Calculated properties

With HSE06, we obtain for a sheet of Sn2NBr an electron affinity of 4.6 eV.
Calculations on a sheet of ReS₄V (biaxial in-plane strain ε = +2%) with HSE06 yield an electron affinity of 4.7 eV.
With PBEsol, we obtain for a sheet of CdBr2 (+0.75% biaxial strain in its plane) an electron affinity of 3.9 eV.
Calculations on a sheet of I₂NbS with LDA yield an electron affinity of 5.0 eV.
With MS2, we obtain for a sheet of ordered In₀.₇₅Ga₀.₂₅Se₀.₇₅S₀.₂₅ (biaxial in-plane strain ε = -1.5%) (remark: doubtful) an electron affinity of 4.2 eV.
With RPBE, we obtain for a sheet of PtSe₂ (biaxial in-plane strain ε = -2%) an electron affinity of 4.2 eV.
Calculations on a sheet of ordered MoSe₁.₇₅S₀.₂₅ with PBEsol (remark: doubtful) yield an electron affinity of 3.8 eV.
Calculations on a sheet of ordered W₀.₅Mo₀.₅Te₂ (biaxial in-plane strain ε = -1%) with PBE0@PBE yield an electron affinity of 2.9 eV.